DFT results

H$_{4}$Se$_{3}$TeTl$_{4}$ (P1, No. 1) | r²SCAN+rVV10 (remark: doubtful: it includes the strain energy of another functional's geometry) | ΔE$_{mix}$ vs. P$\bar{1}$ TlHSe and P$\bar{1}$ TlHTe: 3.484 meV atom⁻¹